First-principles data

DFT (PBEsol) predicts that cubic ordered Mo3Ga0.5Al0.5 in Pm-3 has a unit-cell edge length a of 4.918 Å, a density of 9.387 g/cm^3 and a mean nearest-neighbor separation of 2.530 Å. DFT (r2SCAN) gives monoclinic InCu7O4 in C2/m (+1.5% biaxial strain in the (001) plane) a unit-cell edge length a of 6.479 Å, a length of lattice vector b of 6.088 Å, a cell parameter along the c axis of 8.836 Å, a density of 6.029 g/cm^3, a mean nearest-neighbor separation of 1.892 Å and a min. O–1NN distance of 1.827 Å. DFT (r2SCAN) gives hexagonal YLaCl6 in P-6 a unit-cell edge length a of 7.462 Å, a cell parameter along the c axis of 4.204 Å, a density of 3.608 g/cm^3, a mean nearest-neighbor separation of 2.870 Å, a min. Cl–1NN distance of 2.834 Å and a maximum first-shell bond length around chlorine of 3.452 Å. DFT (PBEsol) predicts that tetragonal MoVN2 in P4/mmm (at 20 GPa) has a unit-cell edge length a of 2.919 Å, a cell parameter along the c axis of 4.125 Å, a density of 8.262 g/cm^3, a mean nearest-neighbor separation of 2.063 Å, a min. V–1NN distance of 2.063 Å and a maximum first-shell bond length around vanadium of 2.064 Å. DFT (PBEsol) gives CoPdSi in P-62m (spins ferromagnetic) a unit-cell edge length a of 5.952 Å, a cell parameter along the c axis of 3.588 Å, a density of 8.755 g/cm^3 and a mean nearest-neighbor separation of 2.327 Å. DFT (PBE) gives orthorhombic KB2C6 in Amm2 (+0.5% uniaxial strain along [010]) a unit-cell edge length a of 5.468 Å, a length of lattice vector b of 5.137 Å, a cell parameter along the c axis of 9.029 Å, a density of 1.738 g/cm^3, a mean nearest-neighbor separation of 1.639 Å and a min. B–1NN distance of 1.521 Å. DFT (PBEsol) predicts that orthorhombic NaLiFe2F6 in Amm2 (-2% uniaxial strain along [001]) has a unit-cell edge length a of 7.482 Å, a length of lattice vector b of 2.841 Å, a cell parameter along the c axis of 9.974 Å, a density of 4.003 g/cm^3, a mean nearest-neighbor separation of 2.067 Å and a min. Fe–1NN distance of 2.049 Å. DFT (PBEsol) predicts that rhombohedral KLiO8I2 in R-3m (at 5 GPa) has a unit-cell edge length a of 5.524 Å, a cell parameter along the c axis of 18.69 Å, a density of 4.315 g/cm^3 and a mean nearest-neighbor separation of 1.880 Å.